Calculated properties

Compound; Space group; Method; Heat of formation [eV per atom]
MgBePbGeP4; I-4; LDA; -0.17